formula, method, interlayer distance at the interface [Å]
Al(001) on BN(0001) (layered boron nitride structure), r²SCAN+rVV10, 3.87
TiN (001) deposited on Li3PO4 (110), r²SCAN+rVV10, 2.02
Ni(111) on La2O3(0001) (A-type sesquioxide structure), r²SCAN+rVV10, 1.70
Rh (111) deposited on AlF3 (10−10), r²SCAN+rVV10, 2.58
Ag (111) deposited on ZnWO4 (010), r²SCAN+rVV10, 2.46
Cu3Au (111) deposited on YVO4 (110), r²SCAN+rVV10, 2.06
Al (001) deposited on BeAl2O4 (101), r²SCAN+rVV10, 1.11
Pt (001) deposited on corundum-type Al2O3 (0001), r²SCAN+rVV10, 2.00
Ca (111) deposited on YOF (0001), r²SCAN+rVV10, 2.29
Cu (001) deposited on MgGa2O4 (001), r²SCAN+rVV10, 2.19
K (110) deposited on Sc2O3 (110), r²SCAN+rVV10, 2.27
Co (0001) deposited on TiO2-terminated BaTiO3 (001), r²SCAN+rVV10, 1.91
Zn (0001) deposited on LiNbO3 (11−20), r²SCAN+rVV10, 2.40
CuPd (110) deposited on Ta3N5 (011), r²SCAN+rVV10, 1.14
Ni (111) deposited on CdF2 (110), r²SCAN+rVV10, 2.15
Ir(111) on LaGaO3(120) (orthorhombic perovskite structure), r²SCAN+rVV10, 1.97
Au (111) deposited on polar orthorhombic hafnia-type ZrO2 (210), r²SCAN+rVV10, 2.19
Ru(0001) on TiO2-ended SrTiO3(001) (cubic perovskite structure), r²SCAN+rVV10, 2.04
Ta(110) on K-ended KMgF3(001) (cubic perovskite structure), r²SCAN+rVV10, 2.53
Mg(0001) on YF3(010) (β-YF3 structure), r²SCAN+rVV10, 2.21
Pd (111) deposited on MgWO4 (−111), r²SCAN+rVV10, 1.82
Rh (001) deposited on SnO2-terminated BaSnO3 (001), r²SCAN+rVV10, 2.07
NiAl (110) deposited on Li-terminated LiAlO2 (101), r²SCAN+rVV10, 2.08
Cd(0001) on HfGeO4(001) (scheelite structure), r²SCAN+rVV10, 2.81